First-principles data

In5Ga3Se7S (P1), neutral In interstitial, 32-atom cell by r2SCAN+D3(BJ) -> largest shift of a host atom 0.330 Å
W2MoS4Te2 (Cm), sheet, 1 layer by r2SCAN+rVV10 (remark: doubtful) -> ionization potential 4.92 eV
V6Cu3Ag (Amm2) by PBEsol (remark: doubtful: it relaxed to a cell whose proportions differ from the given one's by over 8%) -> density of states within about 0.4 eV of the Fermi level 0.791 states/eV per atom, energy of mixing from V3Cu2 and V3Ag2 in the I4/mmm structure 25.31 meV/atom
tetragonal YSi₂ by HISS -> density of states within about 0.4 eV of the Fermi level 0.314 states/eV per atom
AuCu₇Sn₈ (P2/m), neutral H interstitial, 32-atom host supercell by r²SCAN -> largest shift of a host atom 0.187 Å
RhPd₇ (Fm3̄m), Cu substitutional on Rh, site fraction 1/4 by PBEsol -> lattice constant a 7.720 Å, mean distance from the doped site to its 12 nearest neighbours 2.722 Å, change in volume per atom -0.245 %
Zr₂AlSi₂, (100) surface slab, thickness ≈ 8 Å, indices referred to the ordered cell, Ga substituted for the outermost Al by PBEsol -> computed band gap 0.00 eV
Ta₆Fe₇(101̄1) (R3̄m), 12.3 Å thin film by r²SCAN -> density of states within about 0.2 eV of the Fermi level 0.863 states/eV per atom, spin polarisation near the Fermi level 0.71 %, largest spin moment on one atom 3.050 μB
Hf4PtSe6Te4 (P3m1), neutral Pt-on-Se antisite (site 4 of 6), 45-atom cell, from the pure elements by MS-B86bl (remark: doubtful: it includes the strain energy of another functional's geometry) -> formation energy 1.90 eV
Zr₂ZnSi(010) (Amm2), 3.8 Å thin film by rev-vdW-DF2 -> density of states within about 0.2 eV of the Fermi level 0.982 states/eV per atom
FrCdP (P4/nmm) by HSEsol+SOC -> computed band gap 0.64 eV
Nb3Co (Pm-3n), Rh substituting for Co, 1 in 8 by r²SCAN -> density of states within about 0.4 eV of the Fermi level 0.925 states/eV per atom
LiTaCoGa(110) (F4̄3m), 10.3 Å thin film by PBEsol -> work function 3.54 eV
Ti₃Te₂ (I4/mmm), two-dimensional (2D) nanosheet, 3 layers thick by vdW-DF-cx -> work function 4.23 eV
YbNi2B2C (I4/mmm), (100) surface, 3.5 Å film by HSE06 -> work function 3.91 eV
In₂GaAl₃N₆ (Pm), B substitutional on Al (site 3 of 3), site fraction 1/6 by optB88-vdW -> computed widest gap near the Fermi level 1.603 eV, computed gap between filled and empty levels 1.603 eV
BaCuGa₂(001) (Cmcm), 10.6 Å thin film by SOGGA (remark: doubtful: it includes the strain energy of another functional's geometry) -> surface energy 1.02 J/m²
Pt₂Ag (P2₁/m) by r²SCAN -> volume 15.8 Å³ per atom
CdGaNO (Pca21), (100) surface, 11.6 Å film by r²SCAN -> ionization potential 5.52 eV
Ba₆As₄BiSb (P31m) by PBEsol -> bulk modulus 34 GPa
La2MnIr3Si4 (C222) by PBEsol -> lattice constant a 5.867 Å, lattice constant b 5.871 Å, lattice constant c 9.992 Å
TlHF₂(100) (I4/mcm), 14.6 Å thin film by vdW-DF3-opt2 (remark: doubtful: it includes the strain energy of another functional's geometry) -> surface energy 0.23 J/m²
Sr₂LaAg₆, (101̄0) surface slab, thickness ≈ 14 Å, indexed as {11-20} in the underlying hexagonal cell, Au substituted for the outermost Ag by r²SCAN -> computed band gap 0.00 eV
Ca₂MnPd₉ (P4/mmm), neutral Ca vacancy, 24-atom cell, chemical potentials of the pure elements by PET-OMat-S (machine-learned potential) -> formation energy 3.63 eV
A15 Nb3Al (Pm-3n), Rh substituting for Al, 1 in 8 by MS1 -> density of states within about 0.4 eV of the Fermi level 1.105 states/eV per atom
CdHgS2 (P3m1), (11-20) surface, 10.4 Å film by HSE12s (remark: doubtful: it includes the strain energy of another functional's geometry) -> surface energy 0.30 J/m²
Nb₁₁W (Immm), neutral Nb vacancy (site 4 of 5), niobium-rich, 36 atoms/cell by GAM (remark: doubtful: it includes the strain energy of another functional's geometry) -> formation energy 4.28 eV
Ni₃Ge₂(0001) (R3̄m), 18.3 Å thin film by HSE06 (remark: doubtful: it includes the strain energy of another functional's geometry) -> surface energy 1.45 J/m²
Mg₂LaZn₃ (P6/mmm), Cd substitutional on Mg, site fraction 1/12 by PBEsol -> density of states within about 0.4 eV of the Fermi level 0.438 states/eV per atom
BaSnZnSb2 (Cmc21) by MACE-MPA-0 (machine-learned potential) -> shear modulus (Hill average) 16.88 GPa, Young's modulus (Hill average) 43.29 GPa, Poisson's ratio (Hill average) 0.282, longitudinal speed of sound in a polycrystal 3.068 km/s, transverse speed of sound in a polycrystal 1.690 km/s, elastic Debye temperature 177.1 K
Bi₃SbS₆, (110) surface slab, thickness ≈ 8 Å, indices referred to the ordered cell, O substituted for the outermost S by HSE06 -> electron affinity 3.56 eV
θ-Al₂O₃ (C2/m), H substitutional on O (site 1 of 3), H doping level: 8.33% by r²SCAN -> computed widest gap near the Fermi level 4.101 eV, computed gap between filled and empty levels 1.130 eV [measured: undoped Al2O3 (θ, C2/m): band gap 7.4 eV]